First-principles data

Q: What does DFT-HSE06 give for an O3≡Si• dangling bond near the SiO2/Si(110) interface (4.3 Å into the amorphous SiO2 from interface 2, total charge 0, reaction: Si-H + HCl → Si-Cl + H2) (remark: one path at one site in one model; the reactants have a lower arrangement; not checked against measurements)?
A: The initial state (IS) energy with the noninteracting neutral passivated defect and HCl gas molecule as the reference is 1.27 eV.

Task: estimate the r2SCAN+rVV10 result for a Ga DB backed by three N atoms near the interface of SiO2 with the polar faces of Al0.25Ga0.75N (0.6 Å into the Al0.25Ga0.75N from interface 1, the metal face, (0001), of Al0.25Ga0.75N against SiO2, total charge 0, reaction: among the atoms of Ga-H + HCl, a step that breaks Ga-O, Ga-H and Cl-H and forms Al-Cl and H-H) (remark: one path at one site in one model; an end point may not be fully relaxed; may include a change elsewhere in the stack; not checked against measurements).
Answer: initial state (IS) energy with the noninteracting neutral passivated defect and HCl gas molecule as the reference 0.35 eV